First-principles data

* PbHg2S3 (P3m1), on the lattice of PbCd2S3: HSE06 (remark: doubtful) hole effective mass mh* harmonically averaged over directions 0.696 m0
* MgC2 (P4_2/mnm), (110) biaxial strain, ε = -0.75%: r2SCAN calculated min. direct gap 3.178 eV
* BiOI, sheet, +0.75% equibiaxial in-plane strain: rSCAN calculated VBM–CBM gap 1.80 eV
* InGaS3 (P6_1): r2SCAN hole effective mass mh* harmonically averaged over directions 1.992 m0
* Pb3Cd2S3Te2 (R3m), uniaxial [1-100] strain of +3%: r2SCAN electron effective mass m* 0.24 m0
* CsB3S5 (P1): HSE06 electron effective mass m* 1.11 m0
* ordered Mo0.5W0.5Ir3Ge4 (R3), at 4 GPa: r2SCAN ΔV/V0 -2.750 %
* KAlSe2 (I4/mcm), (001) biaxial strain, ε = -1.2%: PBEsol+D3(BJ) hole effective mass mh* harmonically averaged over directions 0.726 m0, total energy per atom referenced to zero strain 1.900 meV atom⁻¹, average in-plane normal stress (+ tensile, − compressive) -0.899 GPa
* RbMg4PAs2 (P4/mmm): AM05 C13 5.92 GPa, C33 38.98 GPa, C44 5.09 GPa, Poisson's ratio (Voigt–Reuss–Hill average) 0.260, polycrystalline longitudinal sound velocity 3.970 km/s, polycrystalline transverse sound velocity 2.263 km/s
* Zn3ScInSe6 (R3): HSE06 cell volume per atom 26.1 Å³ per atom
* MgCdAgInS4 (Cm), shear strain of +5.4% between the [001] and [010] directions: PBEsol photon energy at which the absorption coefficient reaches 10 μm⁻¹ 2.792 eV, power reflection coefficient at 589 nm 21.20 %, n at 589 nm 2.676, optical constant k at λ = 589 nm 0.266, n at 193 nm 2.337, optical constant k at λ = 193 nm 1.663
* Al2SeSCl2 (Pm), +2.4% uniaxial strain along [010]: HSE06+D3 maximum first-shell bond length around sulfur 2.332 Å, ⟨ε⊥⟩ -0.531 %
* Hf2AlN (R3m): r2SCAN cell volume per atom 15.6 Å³ per atom
* In3PSb2 (Cm): mBEEF (remark: doubtful: it includes the strain energy of another functional's geometry) heat of formation 0.05 eV/atom
* K2MnFCl4 (P4/mmm): PBEsol net magnetization 0.50 μB/atom
* CrPt4RhP (P4/mmm): r2SCAN density of electronic states g(E) within roughly 0.2 eV on either side of the Fermi level 1.002 states/eV per atom, spin polarization near the Fermi level 61.54 %, largest atomic spin magnetic moment 3.181 Bohr magnetons
* BaSc2Te4O12 (P-1), uniaxial [100] strain of -3.6%: HSE06 calculated min. direct gap 4.902 eV, optical transition energy (median) 8.852 eV
* ordered Ca3Sn0.5Si0.5O (P4/mmm), P4/mmm ordering, 67% unlike pairs: HSE06 cell volume per atom 21.7 Å³ per atom
* V3Ni (Pm-3n), -1% uniaxial strain along [111]: PBEsol density of electronic states g(E) within roughly 0.2 eV on either side of the Fermi level 1.468 states/eV per atom, total energy per atom referenced to zero strain 0.886 meV atom⁻¹, axial stress under uniaxial loading (tensile positive) -2.228 GPa
* WTa5Al2 (P-4m2): LDA density of electronic states g(E) within roughly 0.2 eV on either side of the Fermi level 1.329 states/eV per atom
* NiGeS2 (P4/nmm): r2SCAN+rVV10 crystal density 4.348 g/cc, mean nearest-neighbor separation 2.278 Å, cell parameter a 4.270 Å, unit cell dimension c 8.189 Å, mean bond length between the S site and its 4 nearest neighbours 2.354 Å
* InAl4As4Sb (I-4m2), at 2 GPa: r2SCAN cell volume per atom 24.5 Å³ per atom
* LaSc6InN8 (C2/m): PET-OMat-S+D3(BJ) (machine-learned potential) (remark: without LO-TO splitting) highest optical phonon frequency at Γ 624 1/cm
* C6F2N4S2 (P2_1/c), at 6 GPa: r2SCAN+SOC hole effective mass mh* harmonically averaged over directions 2.273 m0